Relaxed structures from a DFT study of the etch step (*N)2(*NH)Si(OH) + HF(g) + H2O(g) → (*N)2SiF(OH)···*NH2 + H2O(g) (HF adding across the Si-N back bond (to *NH), with H2O as the proton's relay) on β-Si3N4(0001) with 6.0 NH2 and 6.0 NH per nm²

They can include metastable forms, forms that only their symmetry keeps from distorting, and reference structures, such as a clean host or a free molecule. Many lattices were held, and may come from another functional. Learned potentials proposed many of the starting structures, and made any amorphous part.

A slab (1 F, 47 H, 68 N, 2 O and 45 Si atoms), relaxed in r2SCAN+rVV10 with the first 60 atoms held:
163
Lattice="13.1581 0 0 -6.5791 11.3953 0 0 0 25" pbc="T T F"
H 10.907 0.976 6
H 6.859 1.361 6
H 1.971 1.461 6
H 4.328 4.775 6
H 0.28 5.159 6
H 8.55 5.26 6
H -2.251 8.573 6
H 6.859 8.958 6
H 1.971 9.058 6
H 4.546 1.866 6.36
H -0.657 2.727 6.36
H 9.269 3.005 6.359
H -2.033 5.664 6.36
H 5.922 6.525 6.36
H 2.689 6.803 6.359
H 4.546 9.463 6.36
H -0.657 10.323 6.36
H -3.89 10.602 6.359
N 8.772 0 7.197
Si 10.487 0.212 7.197
Si 7.731 1.379 7.197
Si 1.52 2.207 7.197
N -0.203 2.392 7.197
N 4.609 2.426 7.197
N 8.752 2.779 7.197
N 2.193 3.798 7.197
Si 3.908 4.011 7.197
Si 1.152 5.177 7.197
Si 8.099 6.006 7.197
N -1.97 6.225 7.197
N 6.376 6.191 7.197
N 2.173 6.577 7.197
N -4.386 7.597 7.197
Si -2.672 7.809 7.197
Si 7.731 8.975 7.197
Si 1.52 9.804 7.197
N -0.203 9.989 7.197
N 4.609 10.023 7.197
N -4.406 10.375 7.197
N 4.386 0 8.649
N 10.985 1.02 8.649
N 1.97 1.372 8.649
N 6.783 1.406 8.649
Si 5.059 1.591 8.649
Si -1.152 2.42 8.649
Si 9.251 3.586 8.649
N -2.193 3.799 8.649
N 4.406 4.818 8.649
N 0.203 5.205 8.649
N 8.549 5.171 8.649
Si -1.52 5.389 8.649
Si 5.427 6.218 8.649
Si 2.672 7.384 8.649
N 4.386 7.597 8.649
N -2.173 8.617 8.649
N 1.97 8.969 8.649
N 6.782 9.003 8.649
Si 5.059 9.188 8.649
Si -1.152 10.017 8.649
Si -3.908 11.183 8.649
N 8.772 0.001 10.12
Si 10.492 0.201 10.102
Si 7.741 1.39 10.101
Si 1.499 2.208 10.093
N -0.224 2.392 10.098
N 4.616 2.413 10.099
N 8.758 2.796 10.098
N 2.19 3.797 10.131
Si 3.908 3.996 10.089
Si 1.156 5.191 10.104
Si 8.089 6.005 10.101
N -1.957 6.211 10.098
N 6.364 6.185 10.091
N 2.181 6.587 10.094
N -4.385 7.594 10.119
Si -2.666 7.796 10.1
Si 7.738 8.983 10.106
Si 1.509 9.805 10.106
N -0.219 9.99 10.095
N 4.622 10.015 10.094
N -4.395 10.387 10.098
N 1.95 1.377 11.544
N 4.406 4.806 11.543
Si 5.416 6.219 11.542
Si 2.672 7.409 11.548
Si 5.083 9.183 11.55
N 10.987 0.997 11.559
N 6.797 1.419 11.555
Si 5.085 1.583 11.555
Si -1.175 2.405 11.559
Si 9.236 3.605 11.565
N 0.221 5.212 11.564
N 8.523 5.179 11.561
Si -1.502 5.386 11.563
N 4.39 7.6 11.603
N -2.182 8.606 11.552
N 1.955 8.977 11.555
N 6.805 9.022 11.564
Si -1.159 9.999 11.558
Si -3.908 11.199 11.555
N 4.388 0.001 11.656
N 10.959 3.8 11.655
N -0.166 2.421 12.943
N 4.574 2.464 12.944
N 8.737 2.728 12.948
N 6.4 6.209 12.938
N -2.007 6.26 12.945
N 2.208 6.505 12.921
N -0.164 9.993 12.94
N 4.556 10.037 12.927
Si 10.473 0.21 13.023
Si 7.727 1.347 13.021
Si 1.519 2.217 12.989
Si 3.868 4.012 12.959
Si 1.149 5.18 13.032
Si 8.1 6.023 13.02
Si -2.693 7.824 13.015
Si 1.532 9.793 13.044
N -4.404 10.368 12.985
N 8.759 7.608 13.139
Si 7.717 8.983 13.055
N 2.196 11.385 13.146
N 2.189 3.793 13.185
H 9.497 2.674 13.628
H -0.499 3.102 13.627
H -2.421 5.631 13.634
H -3.586 10.19 13.582
H -0.51 10.654 13.635
H 4.227 1.829 13.659
H 5.932 6.73 13.683
H 2.772 6.775 13.728
H 4.469 9.416 13.726
H 1.938 0.382 14.108
O 2.005 1.35 14.311
N 10.905 1.102 14.434
N 6.739 1.24 14.432
N 0.178 5.098 14.448
N 8.66 5.208 14.431
N -2.297 8.749 14.416
H 5.48 4.663 14.525
N 4.469 4.796 14.482
N 1.831 8.989 14.529
N 6.871 9.1 14.54
H 11.88 1.318 14.59
H 8.403 4.24 14.571
H -0.5 5.826 14.623
H 4.349 5.913 14.637
H 1.275 8.148 14.634
H -1.333 8.959 14.627
H 6.12 1.992 14.691
H 6.413 9.993 14.674
F 4.384 7.257 14.786
H 6.217 8.378 14.832
H 2.775 8.745 14.816
H 7.194 0.828 15.235
H -2.837 8.533 15.244
H 10.452 0.789 15.284
H 4.032 4.287 15.266
H 0.666 4.815 15.29
H 8.618 5.744 15.288
H 2.617 2.325 15.65
O 3.023 3.003 16.233
H 3.06 2.611 17.109

A slab (44 H, 68 N, 1 O and 45 Si atoms), relaxed in r2SCAN+rVV10 with the first 60 atoms held:
158
Lattice="13.1581 0 0 -6.5791 11.3953 0 0 0 25" pbc="T T F"
H 10.907 0.976 6
H 6.859 1.361 6
H 1.971 1.461 6
H 4.328 4.775 6
H 0.28 5.159 6
H 8.55 5.26 6
H -2.251 8.573 6
H 6.859 8.958 6
H 1.971 9.058 6
H 4.546 1.866 6.36
H -0.657 2.727 6.36
H 9.269 3.005 6.359
H -2.033 5.664 6.36
H 5.922 6.525 6.36
H 2.689 6.803 6.359
H 4.546 9.463 6.36
H -0.657 10.323 6.36
H -3.89 10.602 6.359
N 8.772 0 7.197
Si 10.487 0.212 7.197
Si 7.731 1.379 7.197
Si 1.52 2.207 7.197
N -0.203 2.392 7.197
N 4.609 2.426 7.197
N 8.752 2.779 7.197
N 2.193 3.798 7.197
Si 3.908 4.011 7.197
Si 1.152 5.177 7.197
Si 8.099 6.006 7.197
N -1.97 6.225 7.197
N 6.376 6.191 7.197
N 2.173 6.577 7.197
N -4.386 7.597 7.197
Si -2.672 7.809 7.197
Si 7.731 8.975 7.197
Si 1.52 9.804 7.197
N -0.203 9.989 7.197
N 4.609 10.023 7.197
N -4.406 10.375 7.197
N 4.386 0 8.649
N 10.985 1.02 8.649
N 1.97 1.372 8.649
N 6.783 1.406 8.649
Si 5.059 1.591 8.649
Si -1.152 2.42 8.649
Si 9.251 3.586 8.649
N -2.193 3.799 8.649
N 4.406 4.818 8.649
N 0.203 5.205 8.649
N 8.549 5.171 8.649
Si -1.52 5.389 8.649
Si 5.427 6.218 8.649
Si 2.672 7.384 8.649
N 4.386 7.597 8.649
N -2.173 8.617 8.649
N 1.97 8.969 8.649
N 6.782 9.003 8.649
Si 5.059 9.188 8.649
Si -1.152 10.017 8.649
Si -3.908 11.183 8.649
N 8.772 0 10.131
Si 10.494 0.2 10.102
Si 7.739 1.391 10.102
Si 1.504 2.21 10.096
N -0.22 2.393 10.094
N 4.618 2.412 10.096
N 8.759 2.794 10.095
N 2.193 3.799 10.128
Si 3.914 3.999 10.102
Si 1.16 5.19 10.101
Si 8.084 6.006 10.102
N -1.961 6.212 10.095
N 6.36 6.19 10.095
N 2.182 6.591 10.094
N -4.387 7.597 10.13
Si -2.666 7.797 10.101
Si 7.738 8.987 10.102
Si 1.507 9.805 10.102
N -0.218 9.989 10.093
N 4.618 10.01 10.094
N -4.394 10.386 10.095
N 1.949 1.374 11.542
N 10.992 1.002 11.556
N 6.795 1.42 11.556
Si 5.076 1.586 11.556
Si -1.162 2.408 11.557
Si 9.246 3.604 11.556
N -2.192 3.798 11.647
N 4.412 4.798 11.558
N 0.217 5.218 11.554
N 8.533 5.178 11.556
Si -1.502 5.384 11.555
Si 5.416 6.205 11.558
Si 2.668 7.399 11.556
N 4.387 7.597 11.645
N -2.17 8.602 11.554
N 1.953 8.972 11.555
N 6.798 9.03 11.559
Si 5.075 9.185 11.557
Si -1.16 10.004 11.554
Si -3.909 11.202 11.552
N -2.191 11.394 11.648
N -0.156 2.418 12.939
N 4.555 2.448 12.939
N 8.753 2.727 12.938
N 6.422 6.222 12.938
N -2.012 6.251 12.937
N 2.174 6.52 12.936
N -0.155 10.015 12.936
N 4.559 10.048 12.937
Si 10.478 0.228 13.02
Si 7.725 1.365 13.019
Si 1.536 2.213 13.005
Si 3.894 4.023 13.022
Si 1.144 5.159 13.02
Si 8.117 6.014 13.018
Si -2.677 7.82 13.016
Si 7.722 8.967 13.024
Si 1.54 9.806 13.018
N -4.395 10.341 12.964
N 8.772 0.001 13.182
N 2.191 3.793 13.174
N -4.383 7.607 13.178
H 4.177 1.818 13.643
H 9.513 2.68 13.619
H -0.493 3.099 13.621
H -2.425 5.618 13.624
H 2.928 6.476 13.623
H 6.08 6.897 13.623
H 4.135 9.413 13.616
H -3.586 10.198 13.58
H -0.493 10.699 13.615
H 1.906 0.4 14.138
O 2.025 1.357 14.317
N 10.918 1.129 14.425
N 6.723 1.296 14.426
N 4.33 4.92 14.431
N 0.146 5.08 14.424
N 8.68 5.186 14.425
N -2.244 8.736 14.416
N 6.717 8.899 14.425
N 2.101 8.973 14.422
H 6.04 9.642 14.54
H 11.898 1.333 14.569
H 6.071 2.054 14.574
H 8.373 4.231 14.557
H 5.309 5.126 14.574
H -0.512 5.828 14.593
H 1.79 8.021 14.563
H -1.266 8.948 14.555
H 10.476 0.82 15.281
H 7.218 1.067 15.279
H 3.892 4.587 15.28
H 0.616 4.786 15.27
H 8.615 5.719 15.282
H -2.688 8.434 15.274
H 7.218 8.727 15.288
H 2.063 9.508 15.279

A slab (1 F, 47 H, 68 N, 2 O and 45 Si atoms), relaxed in r2SCAN+rVV10 with the first 60 atoms held:
163
Lattice="13.1581 0 0 -6.5791 11.3953 0 0 0 25" pbc="T T F"
H 10.907 0.976 6
H 6.859 1.361 6
H 1.971 1.461 6
H 4.328 4.775 6
H 0.28 5.159 6
H 8.55 5.26 6
H -2.251 8.573 6
H 6.859 8.958 6
H 1.971 9.058 6
H 4.546 1.866 6.36
H -0.657 2.727 6.36
H 9.269 3.005 6.359
H -2.033 5.664 6.36
H 5.922 6.525 6.36
H 2.689 6.803 6.359
H 4.546 9.463 6.36
H -0.657 10.323 6.36
H -3.89 10.602 6.359
N 8.772 0 7.197
Si 10.487 0.212 7.197
Si 7.731 1.379 7.197
Si 1.52 2.207 7.197
N -0.203 2.392 7.197
N 4.609 2.426 7.197
N 8.752 2.779 7.197
N 2.193 3.798 7.197
Si 3.908 4.011 7.197
Si 1.152 5.177 7.197
Si 8.099 6.006 7.197
N -1.97 6.225 7.197
N 6.376 6.191 7.197
N 2.173 6.577 7.197
N -4.386 7.597 7.197
Si -2.672 7.809 7.197
Si 7.731 8.975 7.197
Si 1.52 9.804 7.197
N -0.203 9.989 7.197
N 4.609 10.023 7.197
N -4.406 10.375 7.197
N 4.386 0 8.649
N 10.985 1.02 8.649
N 1.97 1.372 8.649
N 6.783 1.406 8.649
Si 5.059 1.591 8.649
Si -1.152 2.42 8.649
Si 9.251 3.586 8.649
N -2.193 3.799 8.649
N 4.406 4.818 8.649
N 0.203 5.205 8.649
N 8.549 5.171 8.649
Si -1.52 5.389 8.649
Si 5.427 6.218 8.649
Si 2.672 7.384 8.649
N 4.386 7.597 8.649
N -2.173 8.617 8.649
N 1.97 8.969 8.649
N 6.782 9.003 8.649
Si 5.059 9.188 8.649
Si -1.152 10.017 8.649
Si -3.908 11.183 8.649
N 8.775 -0.001 10.131
Si 10.494 0.202 10.103
Si 7.74 1.39 10.102
Si 1.504 2.21 10.095
N -0.22 2.389 10.094
N 4.62 2.413 10.097
N 8.762 2.791 10.094
N 2.193 3.797 10.124
Si 3.914 4 10.107
Si 1.159 5.187 10.101
Si 8.086 6.005 10.102
N -1.96 6.212 10.095
N 6.36 6.194 10.1
N 2.179 6.59 10.092
N -4.387 7.599 10.126
Si -2.663 7.796 10.102
Si 7.741 8.985 10.09
Si 1.508 9.804 10.102
N -0.217 9.987 10.094
N 4.616 10.009 10.095
N -4.395 10.386 10.096
N 1.951 1.373 11.54
N 8.549 5.182 11.547
Si -3.898 11.209 11.544
N 4.394 0.001 11.645
N 11.001 0.992 11.561
N 6.8 1.413 11.556
Si 5.083 1.591 11.559
Si -1.159 2.406 11.561
Si 9.249 3.604 11.555
N -2.189 3.794 11.647
N 4.405 4.799 11.564
N 0.217 5.213 11.552
Si -1.501 5.382 11.557
Si 5.416 6.198 11.567
Si 2.661 7.394 11.556
N 4.383 7.592 11.647
N -2.17 8.602 11.556
N 1.955 8.973 11.555
N 6.791 9.033 11.553
Si 5.061 9.177 11.551
Si -1.158 10.002 11.556
N -0.152 2.413 12.941
N 4.57 2.455 12.94
N 8.751 2.725 12.931
N 6.437 6.207 12.928
N -1.997 6.25 12.942
N 2.165 6.522 12.937
N -0.163 10.003 12.944
Si 10.475 0.227 13.025
Si 7.727 1.362 13.021
Si 1.543 2.215 13.004
Si 3.903 4.026 13.041
Si 1.142 5.154 13.02
Si 8.126 5.992 13.025
Si -2.663 7.815 13.025
Si 7.777 8.951 12.955
Si 1.53 9.8 13.02
N 4.56 10.029 12.958
N -4.375 10.339 12.962
N -4.379 7.596 13.145
N 2.194 3.792 13.167
N 2.194 11.388 13.177
H 9.486 2.717 13.637
H -0.482 3.105 13.617
H -2.423 5.622 13.628
H 2.927 6.468 13.617
H 4.032 9.402 13.577
H -3.554 10.167 13.559
H -0.505 10.676 13.632
H 4.228 1.828 13.665
H 6.029 6.549 13.799
H 1.959 0.395 14.105
H 5.964 9.74 14.204
O 2.034 1.35 14.31
N 10.926 1.117 14.427
N 6.732 1.288 14.43
N 0.149 5.061 14.424
N 8.731 5.201 14.421
N -2.307 8.728 14.44
N 2.12 8.973 14.414
N 6.771 9.137 14.444
N 4.278 4.908 14.461
H 11.898 1.36 14.557
H 6.11 2.066 14.604
H 8.377 4.277 14.625
H -0.515 5.799 14.61
H 1.828 8.016 14.56
H -1.344 8.933 14.662
H 5.187 5.215 14.776
H 6.414 8.186 14.935
H 3.673 4.724 15.249
H 8.73 5.792 15.249
H 7.341 9.588 15.16
H 10.491 0.823 15.292
H 7.227 1.028 15.274
H 0.614 4.747 15.265
H -2.839 8.425 15.252
H 2.107 9.504 15.274
F 6.169 7.042 15.603
H 7.6 7.298 16.259
O 8.531 7.564 16.501
H 8.572 7.485 17.458

A slab (1 F, 47 H, 68 N, 2 O and 45 Si atoms), relaxed in r2SCAN+rVV10 with the first 60 atoms held:
163
Lattice="13.1581 0 0 -6.5791 11.3953 0 0 0 25" pbc="T T F"
H 10.907 0.976 6
H 6.859 1.361 6
H 1.971 1.461 6
H 4.328 4.775 6
H 0.28 5.159 6
H 8.55 5.26 6
H -2.251 8.573 6
H 6.859 8.958 6
H 1.971 9.058 6
H 4.546 1.866 6.36
H -0.657 2.727 6.36
H 9.269 3.005 6.359
H -2.033 5.664 6.36
H 5.922 6.525 6.36
H 2.689 6.803 6.359
H 4.546 9.463 6.36
H -0.657 10.323 6.36
H -3.89 10.602 6.359
N 8.772 0 7.197
Si 10.487 0.212 7.197
Si 7.731 1.379 7.197
Si 1.52 2.207 7.197
N -0.203 2.392 7.197
N 4.609 2.426 7.197
N 8.752 2.779 7.197
N 2.193 3.798 7.197
Si 3.908 4.011 7.197
Si 1.152 5.177 7.197
Si 8.099 6.006 7.197
N -1.97 6.225 7.197
N 6.376 6.191 7.197
N 2.173 6.577 7.197
N -4.386 7.597 7.197
Si -2.672 7.809 7.197
Si 7.731 8.975 7.197
Si 1.52 9.804 7.197
N -0.203 9.989 7.197
N 4.609 10.023 7.197
N -4.406 10.375 7.197
N 4.386 0 8.649
N 10.985 1.02 8.649
N 1.97 1.372 8.649
N 6.783 1.406 8.649
Si 5.059 1.591 8.649
Si -1.152 2.42 8.649
Si 9.251 3.586 8.649
N -2.193 3.799 8.649
N 4.406 4.818 8.649
N 0.203 5.205 8.649
N 8.549 5.171 8.649
Si -1.52 5.389 8.649
Si 5.427 6.218 8.649
Si 2.672 7.384 8.649
N 4.386 7.597 8.649
N -2.173 8.617 8.649
N 1.97 8.969 8.649
N 6.782 9.003 8.649
Si 5.059 9.188 8.649
Si -1.152 10.017 8.649
Si -3.908 11.183 8.649
N 8.772 0 10.13
Si 10.493 0.201 10.103
Si 7.738 1.391 10.102
Si 1.509 2.209 10.105
N -0.219 2.388 10.099
N 4.619 2.415 10.094
N 8.761 2.793 10.097
N 2.191 3.8 10.117
Si 3.911 4 10.1
Si 1.159 5.188 10.1
Si 8.082 6.002 10.104
N -1.965 6.21 10.098
N 6.359 6.186 10.096
N 2.176 6.592 10.094
N 8.773 7.593 10.129
Si -2.669 7.793 10.085
Si 7.734 8.983 10.1
Si 1.51 9.804 10.102
N -0.217 9.99 10.094
N 4.612 10.009 10.092
N -4.397 10.382 10.092
N -2.167 8.608 11.539
N 6.781 8.986 11.541
Si -1.161 10.021 11.548
N 4.385 0.003 11.646
N 10.984 1.003 11.558
N 1.97 1.381 11.554
N 6.794 1.415 11.556
Si 5.073 1.592 11.557
Si -1.152 2.397 11.571
Si 9.25 3.599 11.562
N 4.407 4.8 11.553
N 0.211 5.222 11.551
N 8.535 5.174 11.56
Si -1.501 5.38 11.558
Si 5.409 6.204 11.558
Si 2.658 7.395 11.56
N 4.376 7.592 11.648
N 1.94 8.97 11.559
Si 5.067 9.177 11.551
Si -3.918 11.197 11.553
N -2.187 3.795 11.664
N 4.569 2.458 12.94
N 8.748 2.733 12.946
N 6.409 6.204 12.945
N -2.014 6.263 12.948
N 2.156 6.526 12.944
Si -2.74 7.799 12.931
N 4.561 10.047 12.93
N -4.433 10.31 12.902
Si 10.474 0.222 13.021
Si 7.722 1.369 13.021
Si 1.555 2.193 13.035
N -0.144 2.38 12.954
Si 3.886 4.026 13.016
Si 1.141 5.149 13.013
Si 8.098 5.996 13.024
Si 7.691 8.967 13.016
Si 1.536 9.805 13.022
N -0.176 10.01 12.957
N 2.187 3.797 13.126
N 8.764 -0.001 13.176
N 8.751 7.597 13.158
H 9.505 2.681 13.63
H -0.485 3.052 13.643
H -2.469 5.628 13.609
H 2.919 6.464 13.621
H 6.076 6.884 13.632
H 4.182 9.414 13.634
H -0.468 10.763 13.59
H 4.204 1.835 13.657
H -3.966 10.537 13.784
H -1.11 8.828 14.291
N 10.903 1.121 14.43
N 6.717 1.273 14.42
O 2.087 1.539 14.424
N 4.301 4.924 14.431
N 0.147 5.042 14.417
N 8.696 5.213 14.441
N -2.111 8.63 14.434
N 6.731 8.87 14.437
N 2.083 8.973 14.428
H 11.887 1.3 14.585
H 6.051 2.013 14.592
H 8.397 4.264 14.619
H 5.278 5.13 14.589
H -0.53 5.763 14.612
H 1.822 8.006 14.556
H 6.096 9.638 14.608
H 2.317 0.64 14.726
H -2.578 9.552 14.718
H -2.274 8.028 15.245
H 10.449 0.811 15.279
H 7.184 0.989 15.27
H 3.855 4.579 15.272
H 0.609 4.708 15.252
H 8.634 5.789 15.274
H 7.287 8.666 15.265
H 2.061 9.497 15.291
F -3.375 10.695 15.361
H -3.907 9.45 16.244
O -4.105 8.535 16.582
H -4.222 8.636 17.531
